CrSi2-type NbGe$_{2}$; DFT (r2SCAN); high-energy cut-off of the phonon spectrum: 34 meV